First-principles data

Formula	Space group	System	Method	Remark	Result
Nb$_{3}$Mo$_{3}$AgAl	Pmm2, No. 25	+2.4% uniaxial strain parallel to [010]	PET-OMat-S (machine-learned potential)	-	energy relative to the unstrained cell 5.862 meV/atom; uniaxial stress, positive in tension 4.459 GPa
GaLuO$_{3}$	P6$_{3}$/mmc, #194	-1.6% isotropic strain within the (11$\bar{2}$0) plane	PBE	doubtful	energy relative to the unstrained cell 5.285 meV/atom
Li4Mg2SiSn	Cmm2	+2% uniaxial strain along [001]	MACE-MPA-0 (machine-learned potential)	-	energy relative to the unstrained cell 0.522 meV/atom; uniaxial stress, positive in tension 0.438 GPa
zinc-blende GaAs	F-43m	+1.5% biaxial strain in the (110) plane	PBE	-	energy relative to the unstrained cell 4.053 meV/atom; mean in-plane stress, positive in tension 1.886 GPa